DFT results

When an ordered monolayer of the amine C18H39N (R-NH2 → RNH2*, R = octadecyl) on clean Re(0001) (packing density 5.08 molecules/nm², 1 per supercell) is calculated with rev-vdW-DF2 (remark: not checked against measurements), the energy of reaction per attached molecule starting from the unfunctionalised substrate and the gas (negative if downhill) is -2.27 eV, the reaction energy per unit area relative to the uncoated surface and gas-phase molecules (negative = favorable) is -11.5 eV/nm² and the bare-substrate work function is 5.24 eV.
We ran r²SCAN on HSE06 geometries on Au at the Si position (Au(Si)) in 4H-silicon carbide (4H polytype, charge -1, spin 1, on the hexagonal site of Si, about Cs symmetry, nucleus: Si with 4 C at 1.83 to 1.89 Å, 3.16 Å from the atom with the most spin, mean of 2 alike) (remark: the ground state is unsure) and found that its local spin population from Voronoi analysis is 0.002 electrons.